Simulation summary

Formula, Space group, Case, Functional, Remark, Result
rhombohedral YSc3In4N8 (yttrium scandium indium nitride), R3m, "O on the N site (site 2 of 8), O doping level: 12.5%", DFT (PBEsol), -, calculated HOMO-LUMO gap 0.000 eV
In3Ga4AsSb6, Cm, -, HSE06 hybrid DFT, -, calculated HOMO-LUMO gap 0.000 eV
monoclinic Pb3Sn3Se2Te4, Cm, "neutral antisite Pb on the Te sublattice (site 2 of 4), 36-atom simulation cell", r²SCAN+rVV10, -, calculated HOMO-LUMO gap 0.000 eV
trigonal SnGe4Si, P3m1, -, optB88-vdW, -, calculated HOMO-LUMO gap 0.000 eV
Hg4S3Se, P3m1, -, HSE06 hybrid DFT, -, calculated HOMO-LUMO gap 0.105 eV
InGa2AlSe4, P3m1, "neutral Al-on-Se antisite (site 3 of 8), 48-atom cell", HSE06+D3(BJ), -, calculated HOMO-LUMO gap 0.000 eV
tetragonal Ag2TeI4, I4/m, "P on the Te site, on 1 of 4 sublattice sites", DFT (PBEsol), -, calculated HOMO-LUMO gap 0.523 eV
trigonal W2CrSe4Te2, P3m1, "neutral Se monovacancy (site 3 of 4), 36-atom simulation cell", rVV10, "doubtful: the cells may be in different spin or electronic states, so their differences needn't come from the stated change", calculated HOMO-LUMO gap 0.370 eV
rhombohedral SrNiH6 (strontium nickel hydride), R-3m, "neutral H monovacancy, 32-atom simulation cell", TPSS, -, calculated HOMO-LUMO gap 0.325 eV
CsCrI3, Pbcn, "Te substituting for I (site 1 of 2), 1 in 24", HSE06 hybrid DFT, -, calculated HOMO-LUMO gap 0.490 eV; net spin magnetic moment per cell 31 Bohr magnetons; largest on-site spin moment 3.800 Bohr magnetons
tetragonal CdSb2 (cadmium antimonide), I4122, -, r2SCAN meta-GGA, -, calculated HOMO-LUMO gap 0.160 eV
InAlAsSb, P3m1, "Sn substituting for In (next to 1 As and 3 Sb), 1 in 8", DFT-LDA, -, calculated HOMO-LUMO gap 0.000 eV